Task: estimate the DFT (PBEsol) result for diffusion of the W vacancy along the coincidence interface of tetragonal WSi2(110) with N-terminated TiN(111) (matched at 4:9 surface cells, rotated by 0.2°, TiN strained by 1.2% and 0.4%) (remark: the same calculation in r2SCAN missed its lab check; an idealized interface).
Answer: segregation energy of the defect from the WSi2 lattice interior (negative = trapped at the boundary) -2.28 eV

Task: estimate the DFT (PBEsol) result for diffusion of the W vacancy along the (114)[1-10] symmetric tilt grain boundary in C11b WSi2 (remark: not checked against measurements).
Answer: segregation energy of the defect from the WSi2 lattice interior (negative = trapped at the boundary) -1.29 eV